1. ZrIr2Zn (Fm-3m): DFT-LDA density of states within about 0.4 eV of the Fermi energy 0.232 states/eV per atom
2. (100) NiCu surface (Pnma), 10.5 Å film: GGA-PBEsol surface formation energy 2.30 J/m²
3. Zr4NiSi4 (C2/m), neutral Si vacancy (9-fold site), 27-atom cell: DFT-LDA (remark: doubtful: the average over energy may be far from the value at the Fermi level itself, and can even change the other way) density of states within about 0.4 eV of the Fermi energy 0.596 states/eV per atom
4. φ-AgIn2, Ta(Ag) defect, 1 in 8: DFT-LDA (remark: doubtful: it includes the strain energy of another functional's geometry) substitution energy E_sub 1.40 eV
5. (100) PdSn4 surface (P4/nbm), 12.9 Å film: GGA-PBEsol density of states within about 0.2 eV of the Fermi energy 0.562 states/eV per atom
6. ordered Sc3SiTe1.5Se0.5 (P-1), Te(Sc)⁰ defect (next to 1 Se, 2 Si and 3 Te), 36-atom cell, from the pure elements: HSE (remark: doubtful: it includes the strain energy of another functional's geometry) defect formation energy 2.82 eV
7. Sc9Ga3O2 (P-3m1), Vac(Sc)⁰ defect (13-fold site), 28-atom cell: HSE density of states within about 0.4 eV of the Fermi energy 0.635 states/eV per atom
8. NaMoO3F (P21/m): r²SCAN unit cell dimension a 6.492 Å, lattice parameter b 3.679 Å, c-axis length 7.211 Å, density 3.845 g/cm3, mean nearest-neighbour distance 1.911 Å, angle between the a and c axes of the conventional cell 111.2 °
9. Zr3Ti3GaSb2 (P-62m): r²SCAN unit cell dimension a 7.254 Å, c-axis length 3.933 Å
10. Au5SiSb (P4/mmm), Au(Si)⁰ defect, 28-atom cell: r²SCAN average displacement of first-nearest-neighbor atoms away from the defect site 0.147 Å, largest host-atom relaxation distance 0.184 Å
11. Cu2ZnSiSe4 (Pmn21), Ge(Cu) defect, 1 in 8: DFT-LDA theoretical E_gap (HOMO-LUMO) 0.000 eV
12. La6Sc3PdIr11Sb9 (C222): r²SCAN+SOC density of states within about 0.4 eV of the Fermi energy 0.590 states/eV per atom
13. IrPd (Fddd): r²SCAN density of states within about 0.4 eV of the Fermi energy 1.093 states/eV per atom, arithmetic mean of the Voigt and Reuss shear moduli 122.2 GPa, Hill-averaged Young's modulus 320.6 GPa, Poisson's ratio νH in the Hill approximation 0.311, polycrystalline longitudinal elastic wave velocity vl 5.091 km/s, S-wave velocity of the polycrystalline material 2.665 km/s
14. (001) La3FeC3 surface (Cmcm), 5.4 Å film: r²SCAN total magnetic moment per atom 0.34 Bohr magnetons per atom
15. Y6PdCu5 (Cmmm), (010) surface, 14.6 Å film: HSE vacuum work function 3.18 eV
16. RuGa2Al6 (P31m), Vac(Ga)⁰ defect, 27-atom cell: r²SCAN density of states within about 0.4 eV of the Fermi energy 0.326 states/eV per atom